Calculated properties

| Formula | Symmetry | System | Method | Cell volume per atom [Å³/atom] |
|---|---|---|---|---|
| Bi2OS2 | P4/nmm | (001)-plane biaxial strain: -1.5% | rev-vdW-DF2 | 21.6 |
| La2Y2In2O | I4/mmm | - | hybrid DFT (HSE06) | 27.5 |